an adatom of H on free-standing monolayer SnSe (puckered); rev-vdW-DF2 (remark: one charge is never the lowest in HSE06 (negative U); such values missed their lab check); charge-state transition level (+1/0) referenced to the VBM 0.35 eV; charge-state transition level (+1/0) under the CBM 0.67 eV; ε(+1/0) vs. vacuum -4.19 eV; charge-state transition level (0/-1) referenced to the VBM 0.63 eV; charge-state transition level (0/-1) under the CBM 0.39 eV; ε(0/-1) vs. vacuum -3.91 eV
germanium atom replacing tellurium in a free-standing 2H-MoTe₂ monolayer; HSE (remark: such values missed their lab check); charge-state transition level (+1/0) referenced to the VBM -0.14 eV; charge-state transition level (+1/0) under the CBM 1.71 eV; ε(+1/0) vs. vacuum -5.36 eV; charge-state transition level (0/-1) referenced to the VBM 1.21 eV; charge-state transition level (0/-1) under the CBM 0.36 eV; ε(0/-1) vs. vacuum -4.00 eV
diamond-cubic Ge (Fd3̄m), nearest-neighbor Sn_Ge–Hᵢ pair, spin-polarized, total moment 1 μB at charge state 0 and 0 μB at charge state -1; r²SCAN (remark: one charge is never the lowest (negative U); this method missed its lab check); charge-state transition level (0/-1) referenced to the VBM 0.11 eV; charge-state transition level (0/-1) under the CBM 0.34 eV
monoclinic HfO₂ (P2₁/c), Li_Hf defect, spin-polarized, total moment 3 μB at charge state +2 and 2 μB at charge state +1; HSE (remark: the same atoms are lower as another defect; the spin is unsure; the host itself traps this carrier about as well); charge-state transition level (+2/+1) referenced to the VBM 0.25 eV; charge-state transition level (+2/+1) under the CBM 5.47 eV
4H-SiC (P6₃mc), Znᵢ defect; HSE (remark: a lower state may be missing; the host's gap may be too narrow; this method missed its lab check); charge-state transition level (+2/0) referenced to the VBM 2.57 eV; charge-state transition level (+2/0) under the CBM 0.57 eV
beta-Si₃N₄, V_Si defect, lowest-energy structure taken separately for each charge; DD-r2SCAN (remark: not checked against measurements); charge-state transition level (0/-1) referenced to the VBM 1.82 eV; pressure derivative of the (0/-1) level position above the valence-band maximum 1 meV/GPa; shift per unit pressure of the (0/-1) trap depth measured from the conduction band edge, EC − ET 13 meV/GPa
rhombohedral MoS₂, H_S defect, Wyckoff 3a site, 3-fold coordinated by Mo, mean neighbour distance 2.40 Å; G₀W₀@r2SCAN + r2SCAN+rVV10 relaxation energies (remark: not converged with the cell's size; not checked against measurements); charge-state transition level (+1/0) referenced to the VBM 0.21 eV
periclase (MgO), B_O defect; DD-RSH-CAM (remark: the host's gap may be too wide); charge-state transition level (+4/+3) referenced to the VBM 3.18 eV; charge-state transition level (+4/+3) under the CBM 5.35 eV; charge-state transition level (+3/0) referenced to the VBM 4.95 eV; charge-state transition level (+3/0) under the CBM 3.58 eV; charge-state transition level (0/-1) referenced to the VBM 6.27 eV; charge-state transition level (0/-1) under the CBM 2.26 eV
β-Ga₂O₃ (C2/m), nearest-neighbor Ti_Ga–Oᵢ pair, lowest-energy structure taken separately for each charge; HSE (remark: not checked against measurements); charge-state transition level (+1/-1) referenced to the VBM 2.44 eV; pressure derivative of the (+1/-1) level position above the valence-band maximum 14 meV/GPa; shift per unit pressure of the (+1/-1) trap depth measured from the conduction band edge, EC − ET 32 meV/GPa
ZnTe (F-43m), Ge on Zn's site; G₀W₀@r2SCAN + r2SCAN+rVV10 relaxation energies (remark: spin-orbit coupling matters here, and is left out; not converged with the cell's size; not checked against measurements); charge-state transition level (+2/+1) referenced to the VBM 0.60 eV; charge-state transition level (+1/0) referenced to the VBM 0.99 eV
substitutional Mn on the Zr site in freestanding 1T-ZrSe₂ monolayer; rev-vdW-DF2 (remark: such values missed their lab check); charge-state transition level (0/-1) referenced to the VBM 0.49 eV; charge-state transition level (0/-1) under the CBM -0.03 eV; ε(0/-1) vs. vacuum -5.27 eV; charge-state transition level (-1/-2) referenced to the VBM 0.85 eV; charge-state transition level (-1/-2) under the CBM -0.40 eV; ε(-1/-2) vs. vacuum -4.91 eV
vanadium on W's site beside O on Se's site in free-standing monolayer 2H-WSe2; dielectric-dependent range-separated hybrid r2SCAN (remark: depends on the cell's size; a charge is only barely stable; such values missed their lab check); charge-state transition level (+1/0) referenced to the VBM 0.09 eV; charge-state transition level (+1/0) under the CBM 2.48 eV; ε(+1/0) vs. vacuum -5.67 eV
an adatom of H on free-standing monolayer WS2 (2H) under 2% biaxial tension; rev-vdW-DF2 (remark: the same atoms are lower as another defect; such values missed their lab check); charge-state transition level (+1/0) referenced to the VBM 0.87 eV; charge-state transition level (+1/0) under the CBM 0.58 eV; ε(+1/0) vs. vacuum -4.99 eV
palladium atom replacing molybdenum in a free-standing 2H-MoSe₂ monolayer; rev-vdW-DF2 (remark: such values missed their lab check); charge-state transition level (-1/-2) referenced to the VBM 1.90 eV; charge-state transition level (-1/-2) under the CBM -0.41 eV; ε(-1/-2) vs. vacuum -3.63 eV
zinc-blende GaP (F4̄3m), Cr_Ga defect; HSE (remark: less sure for a partly filled d or f shell; a charge may not be stable; this method missed its lab check); charge-state transition level (-1/-2) referenced to the VBM 2.02 eV; charge-state transition level (-1/-2) under the CBM 0.24 eV; vs experiment: GaP (F-43m): defect level above the valence band 1.85 eV (for Cr, double acceptor (-/=)), defect level below the conduction band 0.5 eV (for Cr, second acceptor, substitutional, photo-ESR)
1T-PtSe₂ (monolayer, free-standing), defect: Hf adatom; r2SCAN+rVV10 with spin–orbit coupling (remark: the same atoms are lower as another defect; such values missed their lab check); charge-state transition level (+1/0) referenced to the VBM -0.05 eV; charge-state transition level (+1/0) under the CBM 1.45 eV; ε(+1/0) vs. vacuum -5.80 eV